DFT results

With r²SCAN+rVV10, we obtain for initially bare MgO(100), after adsorbing 2.8 HF per nm² (1.41 nm² cell) (remark: a rebuilt layer, which a real surface needn't reach; from a provisional projection) a F-Mg ICOHP (avg.), added F attached to 2 Mg of -1.46 eV and an average covalent bond order ICOBI between F and Mg for newly added F bonded to 2 Mg of 0.13.